Simulation summary

r2SCAN+rVV10 predicts that chalcopyrite BeGeP₂ has a formation energy from the elements of -0.3 eV/atom.

TASK predicts that Hf3Ir2CuInSb2 in Imm2 has a calculated difference between the minimum direct gap and the fundamental gap with the TASK functional of 0.31 eV.